Simulation summary

gas-phase dissociative ionization e⁻ + BMe2(hfac) → BMe2 + hfac⁺ (rearranged) + 2 e⁻, hfac: hexafluoroacetylacetonato by B2GP-PLYP-D3(BJ)//ωB97X-D3(BJ) (remark: not checked against measurements) => thermochemical threshold energy at 0 K 15.68 eV
amorphous In-Ga-Zn-O (In:Ga:Zn = 2:1:1), H atom (neighbours Ga at 1.61 Å (which has 5 O); nearest O at 2.53 and 2.60 Å) at interstitial H (charge -1; as H on metal; nearest metals Ga at 1.6 Å, In at 2.6 Å, Ga at 2.7 Å, Zn at 2.7 Å and Ga at 2.8 Å) by LAK on r2SCAN geometries (remark: such values missed their lab check, which had only other elements; a learned potential made the glass; usually not the lowest form at this charge) => quadrupole coupling C_Q of ²H 0.060 MHz, field-gradient asymmetry η 0.09
interstitial O near the SiO$_{2}$/Si(001) interface under 1.5% biaxial tensile strain, 5.1 Å into the amorphous SiO2 from interface 2, bonded to 1 O + 1 Si at charge 0, bonded to 2 Si at charge -2, Fermi level at the VBM of Si, against O2 molecules by HSE06 (remark: one site in one model; the defect moves or rebonds away from this site; its depth differs with its charge; not checked against measurements) => formation energy (charge -1) 1.56 eV
an extra Mo atom in amorphous Ga2O3, charge +4, Fermi level at mid-gap, mean over cells' lowest sites by r2SCAN+rVV10 on r2SCAN geometries (remark: not checked against measurements; a learned potential made the glass; charge or spin leaves the guest in some cells) => solution energy (against bulk Mo) -3.01 eV